Simulation summary

[PET-OMat, harmonic (on a structure that the potential relaxed and DFT didn't)] NaMnFeF₇ in C2/c, No. 15: lowest Γ-point optical phonon frequency from a machine-learned potential (negative if imaginary) = -28 cm-1, MLIP highest zone-center phonon frequency without the non-analytical correction = 602 cm-1, lowest vibrational wavenumber among modes that double the unit cell (machine-learned force field, negative when imaginary) = -7 cm-1, wavenumber of the largest imaginary mode from a machine-learned force field (written as negative, 0 if absent) = -28 cm-1, highest phonon frequency from a machine-learned interatomic potential = 634 cm-1
[PET-MAD, harmonic (on a structure that the potential relaxed and DFT didn't)] KNa₅Nb₂O₈ in Pm, No. 6: lowest Γ-point optical phonon frequency from a machine-learned potential (negative if imaginary) = 76 cm-1, MLIP highest zone-center phonon frequency without the non-analytical correction = 801 cm-1, lowest vibrational wavenumber among modes that double the unit cell (machine-learned force field, negative when imaginary) = 44 cm-1, wavenumber of the largest imaginary mode from a machine-learned force field (written as negative, 0 if absent) = 0 cm-1, highest phonon frequency from a machine-learned interatomic potential = 812 cm-1, average phonon frequency from a machine-learning interatomic potential = 303 cm-1
[PET-MAD, harmonic (on a structure that the potential relaxed and DFT didn't)] PCl₄ in Cm, No. 8: lowest Γ-point optical phonon frequency from a machine-learned potential (negative if imaginary) = -22 cm-1, MLIP highest zone-center phonon frequency without the non-analytical correction = 607 cm-1, lowest vibrational wavenumber among modes that double the unit cell (machine-learned force field, negative when imaginary) = -29 cm-1, wavenumber of the largest imaginary mode from a machine-learned force field (written as negative, 0 if absent) = -29 cm-1, highest phonon frequency from a machine-learned interatomic potential = 617 cm-1
[a learned potential, harmonic, on a structure that the potential relaxed and DFT didn't] LiCu₂VO₄ in Pmn2₁, No. 31: lowest Γ-point optical phonon frequency from a machine-learned potential (negative if imaginary) = 45 cm-1, MLIP highest zone-center phonon frequency without the non-analytical correction = 779 cm-1, lowest vibrational wavenumber among modes that double the unit cell (machine-learned force field, negative when imaginary) = 35 cm-1, wavenumber of the largest imaginary mode from a machine-learned force field (written as negative, 0 if absent) = 0 cm-1, highest phonon frequency from a machine-learned interatomic potential = 836 cm-1, average phonon frequency from a machine-learning interatomic potential = 333 cm-1
[PET-OMat, harmonic (on a structure that the potential relaxed and DFT didn't)] BiCrO₃ in Cmcm, No. 63: lowest Γ-point optical phonon frequency from a machine-learned potential (negative if imaginary) = 55 cm-1, MLIP highest zone-center phonon frequency without the non-analytical correction = 615 cm-1, lowest vibrational wavenumber among modes that double the unit cell (machine-learned force field, negative when imaginary) = 25 cm-1, wavenumber of the largest imaginary mode from a machine-learned force field (written as negative, 0 if absent) = 0 cm-1, highest phonon frequency from a machine-learned interatomic potential = 638 cm-1, average phonon frequency from a machine-learning interatomic potential = 314 cm-1
[a learned potential, harmonic, on a structure that the potential relaxed and DFT didn't] Ba₃VO₃(BO₃) in P3̄, No. 147: lowest Γ-point optical phonon frequency from a machine-learned potential (negative if imaginary) = -195 cm-1, MLIP highest zone-center phonon frequency without the non-analytical correction = 1217 cm-1, lowest vibrational wavenumber among modes that double the unit cell (machine-learned force field, negative when imaginary) = -195 cm-1, wavenumber of the largest imaginary mode from a machine-learned force field (written as negative, 0 if absent) = -195 cm-1, highest phonon frequency from a machine-learned interatomic potential = 1233 cm-1
[PET-MAD, harmonic (on a structure that the potential relaxed and DFT didn't)] LiCaC₂N in P1, No. 1: lowest Γ-point optical phonon frequency from a machine-learned potential (negative if imaginary) = 131 cm-1, MLIP highest zone-center phonon frequency without the non-analytical correction = 1908 cm-1, lowest vibrational wavenumber among modes that double the unit cell (machine-learned force field, negative when imaginary) = 30 cm-1, wavenumber of the largest imaginary mode from a machine-learned force field (written as negative, 0 if absent) = 0 cm-1, highest phonon frequency from a machine-learned interatomic potential = 1997 cm-1, average phonon frequency from a machine-learning interatomic potential = 485 cm-1
[a learned potential, harmonic, on a structure that the potential relaxed and DFT didn't] Sr₄FeO₅ in Immm, No. 71: lowest Γ-point optical phonon frequency from a machine-learned potential (negative if imaginary) = 73 cm-1, MLIP highest zone-center phonon frequency without the non-analytical correction = 665 cm-1, lowest vibrational wavenumber among modes that double the unit cell (machine-learned force field, negative when imaginary) = 41 cm-1, wavenumber of the largest imaginary mode from a machine-learned force field (written as negative, 0 if absent) = 0 cm-1, highest phonon frequency from a machine-learned interatomic potential = 710 cm-1, average phonon frequency from a machine-learning interatomic potential = 246 cm-1
[a learned potential, harmonic, on a structure that the potential relaxed and DFT didn't] Sr₄Ni₁₁O₂₅ in P1̄, No. 2, element: Ni: lowest Γ-point optical phonon frequency from a machine-learned potential (negative if imaginary) = 26 cm-1, MLIP highest zone-center phonon frequency without the non-analytical correction = 717 cm-1, lowest vibrational wavenumber among modes that double the unit cell (machine-learned force field, negative when imaginary) = 13 cm-1, wavenumber of the largest imaginary mode from a machine-learned force field (written as negative, 0 if absent) = 0 cm-1, highest phonon frequency from a machine-learned interatomic potential = 717 cm-1, average phonon frequency from a machine-learning interatomic potential = 414 cm-1
[a learned potential, harmonic, on a structure that the potential relaxed and DFT didn't] Al₇Se₁₀ in R32, No. 155: lowest Γ-point optical phonon frequency from a machine-learned potential (negative if imaginary) = 46 cm-1, MLIP highest zone-center phonon frequency without the non-analytical correction = 455 cm-1, lowest vibrational wavenumber among modes that double the unit cell (machine-learned force field, negative when imaginary) = 32 cm-1, wavenumber of the largest imaginary mode from a machine-learned force field (written as negative, 0 if absent) = 0 cm-1, highest phonon frequency from a machine-learned interatomic potential = 456 cm-1, average phonon frequency from a machine-learning interatomic potential = 216 cm-1
[PET-MAD, harmonic, on a structure that the potential relaxed and DFT didn't] K₂MgSiS₄ in I4̄2m, No. 121: lowest Γ-point optical phonon frequency from a machine-learned potential (negative if imaginary) = 82 cm-1, MLIP highest zone-center phonon frequency without the non-analytical correction = 507 cm-1, lowest vibrational wavenumber among modes that double the unit cell (machine-learned force field, negative when imaginary) = 49 cm-1, wavenumber of the largest imaginary mode from a machine-learned force field (written as negative, 0 if absent) = 0 cm-1, highest phonon frequency from a machine-learned interatomic potential = 534 cm-1, average phonon frequency from a machine-learning interatomic potential = 222 cm-1
[a learned potential, harmonic, on a structure that the potential relaxed and DFT didn't] Te₂Cl in C2/m, No. 12: lowest Γ-point optical phonon frequency from a machine-learned potential (negative if imaginary) = 37 cm-1, MLIP highest zone-center phonon frequency without the non-analytical correction = 197 cm-1, lowest vibrational wavenumber among modes that double the unit cell (machine-learned force field, negative when imaginary) = 9 cm-1, wavenumber of the largest imaginary mode from a machine-learned force field (written as negative, 0 if absent) = 0 cm-1, highest phonon frequency from a machine-learned interatomic potential = 213 cm-1, average phonon frequency from a machine-learning interatomic potential = 106 cm-1
[a learned potential, harmonic, on a structure that the potential relaxed and DFT didn't] Li3Co5O8 in R-3m: lowest Γ-point optical phonon frequency from a machine-learned potential (negative if imaginary) = 168 cm-1, MLIP highest zone-center phonon frequency without the non-analytical correction = 661 cm-1, lowest vibrational wavenumber among modes that double the unit cell (machine-learned force field, negative when imaginary) = 81 cm-1, wavenumber of the largest imaginary mode from a machine-learned force field (written as negative, 0 if absent) = 0 cm-1, highest phonon frequency from a machine-learned interatomic potential = 661 cm-1, average phonon frequency from a machine-learning interatomic potential = 389 cm-1
[PET-MAD, harmonic (on a structure that the potential relaxed and DFT didn't)] Ba3Hg2Cd6Zn4 in I4/mmm: lowest Γ-point optical phonon frequency from a machine-learned potential (negative if imaginary) = 30 cm-1, MLIP highest zone-center phonon frequency without the non-analytical correction = 143 cm-1, lowest vibrational wavenumber among modes that double the unit cell (machine-learned force field, negative when imaginary) = 16 cm-1, wavenumber of the largest imaginary mode from a machine-learned force field (written as negative, 0 if absent) = 0 cm-1, highest phonon frequency from a machine-learned interatomic potential = 153 cm-1, average phonon frequency from a machine-learning interatomic potential = 83 cm-1
[PET-MAD, harmonic (on a structure that the potential relaxed and DFT didn't)] Zr2Ti2MoCu in P4/mmm: lowest Γ-point optical phonon frequency from a machine-learned potential (negative if imaginary) = 79 cm-1, MLIP highest zone-center phonon frequency without the non-analytical correction = 269 cm-1, lowest vibrational wavenumber among modes that double the unit cell (machine-learned force field, negative when imaginary) = 31 cm-1, wavenumber of the largest imaginary mode from a machine-learned force field (written as negative, 0 if absent) = 0 cm-1, highest phonon frequency from a machine-learned interatomic potential = 269 cm-1, average phonon frequency from a machine-learning interatomic potential = 151 cm-1
[a learned potential, harmonic, on a structure that the potential relaxed and DFT didn't] Ba₃Zn₄Ge₁₃ in Fd3̄m, No. 227, element: Ba: lowest Γ-point optical phonon frequency from a machine-learned potential (negative if imaginary) = -55 cm-1, MLIP highest zone-center phonon frequency without the non-analytical correction = 271 cm-1, lowest vibrational wavenumber among modes that double the unit cell (machine-learned force field, negative when imaginary) = -54 cm-1, wavenumber of the largest imaginary mode from a machine-learned force field (written as negative, 0 if absent) = -55 cm-1, highest phonon frequency from a machine-learned interatomic potential = 271 cm-1
[PET-OMat, harmonic (on a structure that the potential relaxed and DFT didn't)] Cs4VSiP4 in P42/m: lowest Γ-point optical phonon frequency from a machine-learned potential (negative if imaginary) = -28 cm-1, MLIP highest zone-center phonon frequency without the non-analytical correction = 458 cm-1, lowest vibrational wavenumber among modes that double the unit cell (machine-learned force field, negative when imaginary) = -62 cm-1, highest phonon frequency from a machine-learned interatomic potential = 473 cm-1
[a learned potential, harmonic, on a structure that the potential relaxed and DFT didn't] BeB₂C₂ in Cc, No. 9: lowest Γ-point optical phonon frequency from a machine-learned potential (negative if imaginary) = 357 cm-1, MLIP highest zone-center phonon frequency without the non-analytical correction = 1259 cm-1, lowest vibrational wavenumber among modes that double the unit cell (machine-learned force field, negative when imaginary) = 158 cm-1, wavenumber of the largest imaginary mode from a machine-learned force field (written as negative, 0 if absent) = 0 cm-1, highest phonon frequency from a machine-learned interatomic potential = 1363 cm-1, average phonon frequency from a machine-learning interatomic potential = 734 cm-1
[PET-MAD, harmonic (on a structure that the potential relaxed and DFT didn't)] CaNi3Al2 in P6/mmm, element: Ca: lowest Γ-point optical phonon frequency from a machine-learned potential (negative if imaginary) = 92 cm-1, MLIP highest zone-center phonon frequency without the non-analytical correction = 375 cm-1, lowest vibrational wavenumber among modes that double the unit cell (machine-learned force field, negative when imaginary) = 71 cm-1, wavenumber of the largest imaginary mode from a machine-learned force field (written as negative, 0 if absent) = 0 cm-1, highest phonon frequency from a machine-learned interatomic potential = 386 cm-1, average phonon frequency from a machine-learning interatomic potential = 212 cm-1
[PET-MAD, harmonic (on a structure that the potential relaxed and DFT didn't)] Ra₃Bi₂O₇ in I4/mmm, No. 139: lowest Γ-point optical phonon frequency from a machine-learned potential (negative if imaginary) = 17 cm-1, MLIP highest zone-center phonon frequency without the non-analytical correction = 442 cm-1, lowest vibrational wavenumber among modes that double the unit cell (machine-learned force field, negative when imaginary) = -96 cm-1, wavenumber of the largest imaginary mode from a machine-learned force field (written as negative, 0 if absent) = -96 cm-1, highest phonon frequency from a machine-learned interatomic potential = 517 cm-1
[PET-OMat, harmonic (on a structure that the potential relaxed and DFT didn't)] Cs₂FeO(PO₄) in Ama2, No. 40: lowest Γ-point optical phonon frequency from a machine-learned potential (negative if imaginary) = 9 cm-1, MLIP highest zone-center phonon frequency without the non-analytical correction = 1080 cm-1, lowest vibrational wavenumber among modes that double the unit cell (machine-learned force field, negative when imaginary) = -19 cm-1, wavenumber of the largest imaginary mode from a machine-learned force field (written as negative, 0 if absent) = -19 cm-1, highest phonon frequency from a machine-learned interatomic potential = 1111 cm-1
[PET-MAD, harmonic, on a structure that the potential relaxed and DFT didn't] Tl₅Zn₂F₁₃ in Cmmm, No. 65: lowest Γ-point optical phonon frequency from a machine-learned potential (negative if imaginary) = 27 cm-1, MLIP highest zone-center phonon frequency without the non-analytical correction = 443 cm-1, lowest vibrational wavenumber among modes that double the unit cell (machine-learned force field, negative when imaginary) = 13 cm-1, wavenumber of the largest imaginary mode from a machine-learned force field (written as negative, 0 if absent) = 0 cm-1, highest phonon frequency from a machine-learned interatomic potential = 506 cm-1, average phonon frequency from a machine-learning interatomic potential = 190 cm-1
[PET-MAD, harmonic (on a structure that the potential relaxed and DFT didn't)] (H₂O₂)(Cl₂)₂ in P2₁/c, No. 14: lowest Γ-point optical phonon frequency from a machine-learned potential (negative if imaginary) = -20 cm-1, MLIP highest zone-center phonon frequency without the non-analytical correction = 3561 cm-1, lowest vibrational wavenumber among modes that double the unit cell (machine-learned force field, negative when imaginary) = -28 cm-1, wavenumber of the largest imaginary mode from a machine-learned force field (written as negative, 0 if absent) = -28 cm-1, highest phonon frequency from a machine-learned interatomic potential = 3561 cm-1
[PET-OMat, harmonic (on a structure that the potential relaxed and DFT didn't)] NaNi3O6 in C2/m: lowest Γ-point optical phonon frequency from a machine-learned potential (negative if imaginary) = 47 cm-1, MLIP highest zone-center phonon frequency without the non-analytical correction = 630 cm-1, lowest vibrational wavenumber among modes that double the unit cell (machine-learned force field, negative when imaginary) = 17 cm-1, wavenumber of the largest imaginary mode from a machine-learned force field (written as negative, 0 if absent) = 0 cm-1, highest phonon frequency from a machine-learned interatomic potential = 641 cm-1, average phonon frequency from a machine-learning interatomic potential = 398 cm-1